At the r²SCAN+D3(BJ) level, a sheet of Sn4GeSSe9 [No. 8] (N = 2 layers) shows an average nearest-neighbor distance ⟨d_NN⟩ of 2.634 Å, an out-of-plane distance between the outermost atoms of 9.418 Å and a mean layer spacing of 6.190 Å. At the PBEsol level, TiInAg2CuSe4 [No. 111] shows a highest Gamma-point phonon wavenumber of the calculated cell of 326.1 cm^-1. At the r²SCAN+SOC level, the (100) surface of In4GaN5 [Imm2] (3.4 Å film) shows a surface formation energy of 1.3 J/m2. At the SCAN+rVV10 level, Se substituting for P (next to 4 In) in In2AlN2P [Pm] (1 in 4) (remark: doubtful: it includes the strain energy of another functional's geometry) shows a ΔE_sub of 0.0 eV.